Calculated properties

PBE gives a (111)-oriented vacancy-ordered double perovskite cesium hexachlorotellurate surface (12.5 Å thin film) an ionization potential of 6.15 eV.
PBE predicts that Hg_Cd in rock-salt cadmium(II) sulfide (1 of 16 replaced) (remark: doubtful: it includes the strain energy of another functional's geometry) has a substitution energy of 1.21 eV.
PBEsol gives As_i⁰ in Ga2PAs (P3m1, #156) (36-atom host supercell, chemical potentials taken from the elemental phases) a defect formation energy of 3.30 eV.
PBEsol gives the (11-20) surface of ScZn2Te3H (P-6m2) (7.8 Å film) an ionization potential of 5.24 eV.
LDA gives a (110)-oriented NaCl-type lithium hydride surface (14.2 Å thin film) (remark: doubtful: it includes the strain energy of another functional's geometry) a surface energy of 0.88 J/m².
PBEsol+D3 predicts that tetragonal calcium acetylide has a calculated smallest direct gap of 2.287 eV.
PBE0@PBE predicts that a (11-20)-oriented Cd2PI surface (P3m1, #156) (6.5 Å thin film) has a calculated smallest direct gap of 2.977 eV.
PBE predicts that a (001)-oriented rock-salt lutetium monosulfide surface (21.2 Å thin film) (remark: doubtful: it includes the strain energy of another functional's geometry) has a surface energy of 0.51 J/m².
MACE-MPA-0 (machine-learned potential) predicts that NbTi2CN2 (Imm2, #44) has a bulk modulus of 275 GPa.
LDA gives In_Sb⁰ (next to 1 Ga and 3 In) in AlGaIn2Sb4 (R3m, #160) (32-atom host supercell, chemical potentials taken from the elemental phases) (remark: doubtful: it includes the strain energy of another functional's geometry) a defect formation energy of 1.08 eV.
PBEsol predicts that In_Al in AlGa3O6 (R3, #146) (1 of 4 replaced) (remark: doubtful) has a substitution energy of 4.37 eV.
PBEsol predicts that N_O in nickel monoxide (R-3m, #166) (1 of 14 replaced) has a calculated gap between filled and empty levels of 0.000 eV.
LDA gives Ga6PNAs3Sb (P1, #1) a density of states within about 0.4 eV of the Fermi level of 0.090 states/eV per atom.
PBEsol gives V_Al⁰ in CsCl-type ruthenium aluminide (supercell of 32 atoms, under aluminum-rich conditions) a defect formation energy of 4.58 eV.
PBE+D3(BJ) predicts that Lu_Ta in NbTaSSe3 (P3m1, #156) (1 of 4 replaced) has a lattice constant a of 3.445 Å, a lattice constant c of 12.07 Å, a mean distance from the doped site to its 6 nearest neighbours of 2.703 Å and a change in volume per atom of 2.760 %.
HSE06@PBE predicts that a (10-10)-oriented slab of aluminum nitride (thickness ≈ 8 Å) has a calculated band gap of 3.83 eV.
rev-vdW-DF2 gives a free-standing 2D crystal of Sn2S3Se (Cm, #8) (thickness 1 layer) an energy of formation of -0.39 eV per atom.
PBEsol gives TiZrN2 (R-3m, #166) a density of states within about 0.2 eV of the Fermi level of 0.387 states/eV per atom and a mean Fermi velocity of 6.885 10⁵ m/s.
HSEsol gives lithium zinc phosphide (F-43m, #216) a calculated band gap of 1.72 eV. Experiment gives it a band gap of 2.04 eV (half-Heusler).
PET-OMat-S (machine-learned potential) predicts that the (11-20) surface of Ca3S2Se (P-6m2) (8.0 Å film) has a surface energy of 0.71 J/m².
LDA gives Mg4Cs8Sb3AsI4 (P1, #1) (remark: doubtful) a hole mass (harmonic mean over directions) of 1.148 m_e.
PBE gives HgZnK8P2As2 (Pm, #6) (remark: doubtful: it includes the strain energy of another functional's geometry) an energy of formation of -0.42 eV per atom.
PBEsol gives antiperovskite ZnFe3C a calculated band gap of 0.00 eV.
BLYP gives Mo2ZrN3 (Cmc21, #36) (remark: doubtful: it includes the strain energy of another functional's geometry) an energy of formation of -0.87 eV per atom.
PBE+D3(BJ) predicts that a free-standing 2D crystal of SnSSe (C2/m, #12) (thickness 1 layer) has a mean distance to the nearest neighbour of 2.634 Å, a height between the outermost atoms of 3.265 Å, a lattice constant a of 3.746 Å and a lattice constant b of 6.471 Å.
r²SCAN gives a (110)-oriented slab of Al2NiCo (≈10 Å thick, Al → In substitution at the outermost Al sites) a calculated band gap of 0.00 eV.
PBE gives a (11-20)-oriented GaScN2 surface (P3m1, #156) (8.4 Å thin film) a surface energy of 1.32 J/m².
PBEsol predicts that a (001)-oriented gamma-lithium metaaluminate surface (6.3 Å thin film) has an ionization potential of 6.39 eV.
PBE gives Zr2HfSi3O12 (P2, #3) (remark: doubtful: it includes the strain energy of another functional's geometry) an energy of formation of -3.02 eV per atom.
PBE+D3(BJ) gives AlGa2As3 (P3m1, #156) a calculated band gap of 0.47 eV.
PBEsol predicts that N_O in hexagonal germanium oxide (5.56% N-doped) has a lattice constant a of 4.963 Å, a lattice constant c of 5.710 Å, a mean distance from the doped site to its 2 nearest neighbours of 1.853 Å and a change in volume per atom of 0.076 %.
PBEsol gives the (001) surface of FeSb2 (Pnnm) (6.2 Å film) (remark: doubtful) a surface energy of 1.29 J/m².